## gaseous MoO2H2, name: dihydridodioxomolybdenum
binary-encounter-Bethe (BEB) theory on G0W0 levels//ωB97X-D3(BJ) results
remark: not checked against measurements
total electron-impact ionization cross section Q_ion(15 eV): 0.666 Å²
total electron-impact ionization cross section Q_ion(20 eV): 2.56 Å²
total electron-impact ionization cross section Q_ion(30 eV): 5.12 Å²
total electron-impact ionization cross section Q_ion(50 eV): 7.37 Å²
total electron-impact ionization cross section Q_ion(70 eV): 8.10 Å²
total electron-impact ionization cross section Q_ion(100 eV): 8.18 Å²